DFT results

RhCoMgO4 (Imma) was studied in DFT (r2SCAN), where its ρ equals 5.77 g/cm3, its decomposition energy ΔEd (compound minus competing phases) equals 8 meV/atom and its crystal binding energy relative to isolated atoms equals 4.98 eV per atom.
Within r²SCAN+U, V2UO6 (P-31m) is found to have a ρ of 7.04 g/cm3 and a decomposition energy ΔEd (compound minus competing phases) of 63 meV/atom.
Within DFT (LDA), TcRe3 (P6_3/mmc) is found to have an E_f of 0.00 eV per atom.
Within DFT (r2SCAN), CoLaSi (P4/nmm) is found to have a ρ of 6.18 g/cm3, a decomposition energy ΔEd (compound minus competing phases) of -68 meV/atom, a crystal binding energy relative to isolated atoms of 5.08 eV per atom and a DOS at the Fermi level of 0.27 per eV per atom.
Within r²SCAN+rVV10, NaBiW2O8 (I-4) is found to have an E_f of -2.20 eV per atom.
Ir2PaYGe4 (Immm) was studied in DFT (r2SCAN), where its largest atom-resolved magnetic moment equals 0.63 Bohr magnetons, its magnetisation μ0M equals 0.00 T, its magnitude of the spin polarisation P at the Fermi energy equals 0.0 % and its energy of the lowest non-ferromagnetic order relative to the ferromagnetic state equals -12.4 meV per magnetic atom.
Within DFT (PBEsol), C49 ZrSi2 is found to have a square-wire resistivity ρ (w = 8 nm, T = 300 K) of 31.9 μΩ cm.
Within r²SCAN+rVV10, LaPSeS3 (I4_1cd) is found to have a net spin moment of 0.00 μ_B/atom.
Within r²SCAN+rVV10, RbBiS2 (R-3m) is found to have a net spin moment of 0.00 μ_B/atom.
Within r²SCAN, of the electrons alone, at long wavelengths, SrBaO2 (R-3m) is found to have an index of refraction of 1.934 and a birefringence Δn of 0.002.
Within DFT (PBE), Au2PtBa (Cmcm) is found to have a cell volume per atom of 25.5 Å^3/atom.
Within optB86b-vdW, HfBrCl4 (P-1) is found to have a net spin moment of 0.00 μ_B/atom.
Al2Au2Th (I4/mmm) was studied in PBEsol, quasi-harmonic to first order, where its orientationally averaged linear TEC α at room temperature (GGA-PBEsol) equals 10.0 ppm/K, its PBEsol mean coefficient of linear thermal expansion (CLTE) between 300 and 1000 K equals 10.4 ppm/K, its GGA-PBEsol mean Grüneisen coefficient at room temperature equals 1.92 and its thermal pressure coefficient αK_T at room temperature (PBEsol) equals 3.77 MPa/K.
TaNaTe2 (P6_3/mmc) was studied in r²SCAN+rVV10, where its calculated Kane energy parameter of the lowest vertical band-to-band transition equals 2.69 eV.
Within DFT (r2SCAN), Th3CdC (Pm-3m) is found to have a width of the photon-energy range with indefinite permittivity of 0.00 eV, a chroma C* of 1, a color coordinate L* of 83, an a* (+ red, − green) of -1, a b* of 0.00 and a plasma energy (minimum over polarisation directions) of 4.38 eV.
Rb2YF5 (Cmcm) was studied in DFT (r2SCAN), where its ρ equals 3.92 g/cm3, its decomposition energy ΔEd (compound minus competing phases) equals 18 meV/atom and its crystal binding energy relative to isolated atoms equals 4.98 eV per atom.